formula & space group & system & theory & result & expt. \\
\hline
TeMoO6 & P4/mmm & at 5 GPa & PET-OMat-S (machine-learned potential) & volume 13.5 Å³ per atom & - \\
AlB$_{5}$N$_{6}$ & P3m1, #156 & - & r2SCAN+D3(BJ)-ATM+SOC & formation energy -0.94 eV per atom & - \\
CdGa2Se4 & I-4 & on the lattice of CdGa2S4 & PBE+D3(BJ) & calculated band gap 1.57 eV & unstrained CdGa2Se4 (defect chalcopyrite, I-4): band gap 2.43 eV (298 K) \\
Ga$_{7}$As$_{6}$Sb & I$\bar{4}$m2, #119 & biaxially strained by -0.8% in the (001) plane & DFT (PBEsol) & calculated band gap 0.18 eV & - \\
TiZrMgBaO$_{6}$ & F$\bar{4}$3m, #216 & - & PBE+U & volume 13.4 Å³ per atom & - \\
SnGeSi$_{2}$O$_{8}$ & P2/m, #10 & uniaxial [010] strain of +1% & rigid-ion Morse (force field) & energy relative to the unstrained cell 0.946 meV/atom; uniaxial stress, positive in tension 3.188 GPa & - \\
TiBaO$_{3}$ & Pm, #6 & biaxially strained by +0.5% in the (001) plane & DFT (PBEsol) & lattice constant b 3.988 Å; density 6.022 g/cm³ & unstrained TiBaO3 (P4mm): density 6.02 g/cm³ (300 K) \\
thortveitite-type Mn$_{2}$P$_{2}$O$_{7}$ & C2/m, #12 & biaxially strained by -1% in the (100) plane & HSE06 hybrid DFT & largest spin moment on one atom 4.594 μB & - \\